First-principles data

Within B2GP-PLYP-D3(BJ)//ωB97X-D3(BJ), gaseous ZnMe(NCO) (name: (isocyanato)(methyl)zinc) (remark: not checked against measurements) is found to have a vertical ionization energy of 10.57 eV, an adiabatic ionization energy of 10.33 eV, an adiabatic electron affinity of 0.22 eV and an anion vertical detachment energy of 1.30 eV.
Within PBE0-D3(BJ)//ωB97X-D3(BJ), gaseous Mo(CO)(PMe3) (name: carbonyl(trimethylphosphine)molybdenum) (remark: not checked against measurements) is found to have a vertical ionization energy of 5.98 eV, an adiabatic ionization energy of 5.52 eV and a vertical electron affinity of 0.50 eV.
Within PBE0-D3(BJ)//ωB97X-D3(BJ), gaseous NiCl2(NMe3) (name: dichloro(trimethylamine)nickel) (remark: not checked against measurements) is found to have a vertical ionization energy of 9.45 eV, an adiabatic ionization energy (the cation is in loosely held pieces) of 8.64 eV, a vertical electron affinity of 1.65 eV, an adiabatic electron affinity of 1.83 eV and an anion vertical detachment energy of 1.98 eV.
Within r2SCAN-D4//ωB97X-D3(BJ), gaseous Ru(CO)4(CNMe) (name: tetracarbonyl(methyl isocyanide)ruthenium) (remark: not checked against measurements) is found to have a vertical ionization energy of 7.86 eV, an adiabatic ionization energy of 7.00 eV, an adiabatic electron affinity (the anion is in loosely held pieces) of 0.81 eV and an anion vertical detachment energy (the anion is in loosely held pieces) of 2.98 eV.
Within B2GP-PLYP-D3(BJ)//ωB97X-D3(BJ), gaseous CoCl(CO) (name: carbonylchlorocobalt) (remark: not checked against measurements) is found to have a vertical ionization energy of 9.76 eV, an adiabatic ionization energy of 9.27 eV, an adiabatic electron affinity of 1.21 eV and an anion vertical detachment energy of 1.36 eV.
Within ωB97M-V//ωB97X-D3(BJ), gaseous AuMe(C2H4) (name: (ethylene)(methyl)gold) (remark: not checked against measurements) is found to have a vertical ionization energy of 8.68 eV, an adiabatic ionization energy of 8.48 eV, an adiabatic electron affinity of 0.08 eV and an anion vertical detachment energy of 1.30 eV.
gaseous AcOH (name: acetic acid) was studied in CCSD(T)//ωB97X-D3(BJ), where its vertical ionization energy equals 10.93 eV and its adiabatic ionization energy equals 10.61 eV.
Within r2SCAN-D4//ωB97X-D3(BJ), gaseous Sn(iPr)(NMe2)3 (name: tris(dimethylamido)(isopropyl)tin) (remark: not checked against measurements) is found to have a vertical ionization energy of 6.78 eV, an adiabatic ionization energy of 6.58 eV, an adiabatic electron affinity of 0.33 eV and an anion vertical detachment energy of 1.17 eV.
gaseous Mn(MeCp) (name: (methylcyclopentadienyl)manganese) was studied in PBE0-D3(BJ)//ωB97X-D3(BJ), where its vertical ionization energy equals 6.79 eV and its adiabatic ionization energy equals 6.60 eV.
Within r2SCAN-D4//ωB97X-D3(BJ), gaseous Ir(C5Me5)(CO)2 (name: dicarbonyl(pentamethylcyclopentadienyl)iridium) (remark: not checked against measurements) is found to have a vertical ionization energy of 6.77 eV and an adiabatic ionization energy of 6.67 eV.
gaseous TiCpH3 (name: (cyclopentadienyl)trihydridotitanium) was studied in CCSD(T)//ωB97X-D3(BJ) (remark: not checked against measurements), where its vertical ionization energy equals 9.83 eV, its adiabatic ionization energy (the cation is rearranged) equals 6.86 eV, its vertical electron affinity equals 0.68 eV, its adiabatic electron affinity equals 1.08 eV and its anion vertical detachment energy equals 1.32 eV.
gaseous SnMe(NH2) (name: amido(methyl)tin) was studied in B2GP-PLYP-D3(BJ)//ωB97X-D3(BJ) (remark: not checked against measurements), where its vertical ionization energy equals 8.29 eV, its adiabatic ionization energy equals 8.00 eV, its vertical electron affinity equals 0.07 eV, its adiabatic electron affinity equals 0.30 eV and its anion vertical detachment energy equals 0.47 eV.
Within r2SCAN-D4//ωB97X-D3(BJ), gaseous AsCl2(NCO) (name: dichloro(isocyanato)arsine) (remark: not checked against measurements) is found to have a vertical ionization energy of 10.66 eV, an adiabatic ionization energy of 10.02 eV, an adiabatic electron affinity of 1.97 eV and an anion vertical detachment energy of 3.62 eV.
gaseous AlMe3(C2H4) (name: (ethylene)trimethylaluminium) was studied in r2SCAN-D4//ωB97X-D3(BJ) (remark: not checked against measurements), where its vertical ionization energy equals 8.86 eV, its adiabatic ionization energy equals 8.11 eV, its adiabatic electron affinity equals 0.80 eV and its anion vertical detachment energy equals 2.02 eV.
gaseous NClBr2 (name: dibromochloroamine) was studied in PBE0-D3(BJ)//ωB97X-D3(BJ), where its vertical ionization energy equals 9.75 eV.
gaseous PH2(SH) (name: (sulfanyl)phosphine) was studied in r2SCAN-D4//ωB97X-D3(BJ) (remark: not checked against measurements), where its vertical ionization energy equals 9.75 eV, its adiabatic ionization energy equals 8.87 eV, its adiabatic electron affinity equals 0.23 eV and its anion vertical detachment energy equals 1.53 eV.